r2SCAN+rVV10 run on triclinic C₁₆H₁₂N₂O₄PbS (space group No. 2) finished: E(VB) − E(VB−1) = 0.01 eV
r²SCAN run on tetragonal Sr₆Al₇O₁₆F (space group No. 122) finished: E(VB) − E(VB−1) = 0.00 eV
r²SCAN run on hexagonal K₂HfH₆ (space group No. 189) finished: E(VB) − E(VB−1) = 0.17 eV
r2SCAN+rVV10 run on C13H11Cl2NO2S (space group P-1) finished: E(VB) − E(VB−1) = 0.07 eV
r²SCAN run on monoclinic Na₂Ba₂B₁₀O₁₇(OH)₂ (space group No. 5) finished: E(VB) − E(VB−1) = 0.30 eV
r²SCAN run on cubic Sr₂InNbO₆ (space group No. 225) finished: E(VB) − E(VB−1) = 0.00 eV
r2SCAN+rVV10 run on rhombohedral TlAsTe₂ (space group No. 160) finished: E(VB) − E(VB−1) = 0.23 eV
r2SCAN+rVV10 run on tetragonal Li₂BaCl₄ (space group No. 122) finished: E(VB) − E(VB−1) = 0.00 eV
r²SCAN run on monoclinic Sr₆Y₂Al₄O₁₅ (space group No. 5) finished: E(VB) − E(VB−1) = 0.00 eV
r2SCAN+rVV10 run on Sr8Bi4OF2 (space group I4/mmm) finished: E(VB) − E(VB−1) = 0.00 eV
r²SCAN run on anatase-type zirconia finished: E(VB) − E(VB−1) = 0.00 eV
r2SCAN+rVV10 run on triclinic C₁₉H₁₅ClN₂O (space group No. 2) finished: E(VB) − E(VB−1) = 0.01 eV
r²SCAN run on tetragonal CaAg₂TiS₄ (space group No. 121) finished: E(VB) − E(VB−1) = 0.10 eV
r²SCAN run on rhombohedral BaGeF₆ (barium hexafluorogermanate) (space group No. 148) finished: E(VB) − E(VB−1) = 0.23 eV
r²SCAN run on NaLiMgO2 (space group P3m1) finished: E(VB) − E(VB−1) = 0.00 eV
r2SCAN+rVV10 run on Al2TeSe2 (space group I41md) finished: E(VB) − E(VB−1) = 0.00 eV
r2SCAN+rVV10 run on tetragonal ordered GaSb₀.₅P₀.₅ (space group No. 115) finished: E(VB) − E(VB−1) = 0.00 eV
r2SCAN+rVV10 run on C13H18F3NO4 (space group P21) finished: E(VB) − E(VB−1) = 0.00 eV
r2SCAN+rVV10 run on monoclinic Cs₃DyEr₂Se₆ (space group No. 12) finished: E(VB) − E(VB−1) = 0.00 eV
r2SCAN+rVV10 run on triclinic C₆H₁₅Cu₆NS₅ (space group No. 2) finished: E(VB) − E(VB−1) = 0.04 eV
r2SCAN+rVV10 run on C8H40N4O16P4 (space group P21/c) finished: E(VB) − E(VB−1) = 0.00 eV
r2SCAN+rVV10 run on rhombohedral Ca₂SeCl₂ (space group No. 166) finished: E(VB) − E(VB−1) = 0.00 eV
r²SCAN run on tetragonal Cu₂InGaSe₄ (space group No. 121) finished: E(VB) − E(VB−1) = 0.00 eV
r2SCAN+rVV10 run on W3MoTe2Se6 (space group P3m1) finished: E(VB) − E(VB−1) = 0.56 eV
r2SCAN+rVV10 run on monoclinic Ag₃PdBr₇ (space group No. 8) finished: E(VB) − E(VB−1) = 0.03 eV
r2SCAN+rVV10 run on monoclinic K₆Br₂Cl₃F (space group No. 12) finished: E(VB) − E(VB−1) = 0.03 eV
r²SCAN run on InMo2O7F (space group P2/c) finished: E(VB) − E(VB−1) = 0.00 eV
r2SCAN+rVV10 run on triclinic C₈H₁₅N₃S (space group No. 2) finished: E(VB) − E(VB−1) = 0.07 eV
r²SCAN run on monoclinic Y₂Sc₄C₃S₃ (space group No. 15) finished: E(VB) − E(VB−1) = 0.00 eV
r2SCAN+rVV10 run on rhombohedral TlAcS₂ (space group No. 166) finished: E(VB) − E(VB−1) = 1.00 eV
r2SCAN+rVV10 run on monoclinic Ba₅CrN₅ (space group No. 12) finished: E(VB) − E(VB−1) = 0.82 eV
r²SCAN run on monoclinic Li₂SeO₄·H₂O (space group No. 4) finished: E(VB) − E(VB−1) = 0.00 eV